[DFT-r2SCAN] CaFe2Si2 (No. 139) (remark: doubtful): average volume per atom = 15.6 Å^3/atom